When the reaction O-H* + Si(OH)(OtBu)3 → O-Si(OH)(OtBu)2* + tBuOH (Si(OH)(OtBu)3 = tris(tert-butoxy)(hydroxy)silane) on SiOCH, modeled as methylated amorphous SiO₂ with 2.8 Si-CH₃ and 1.4 OH per nm² (surface cell area 1.45 nm², p = 10 Pa) is calculated with transition-state theory on HSE06-D3(BJ)//r2SCAN+rVV10 (remark: r2SCAN+rVV10 missed its lab check on sticking probabilities; one patch of a glass that a learned potential made; the slab may have a lower form), the Arrhenius parameter E_a for the rate constant from the adsorbed state at 250 °C is 1.21 eV, the base-10 logarithm of the unimolecular rate constant from the adsorbed state in s⁻¹ at 250 °C is 0.1, the log10 of the rate constant of the reverse reaction in s⁻¹ at 250 °C is 0.3 and the base-10 logarithm of the reactive sticking coefficient, 250 °C is -9.4.